Formula & Space group & System & Method & Substitution energy E$_{sub}$ [eV] \\
\hline
Ti2Pd3In & P-3m1 & Zr substituting for Ti (next to 3 In, 8 Pd and 3 Ti), 1 in 12 & HSE06 & -0.36 \\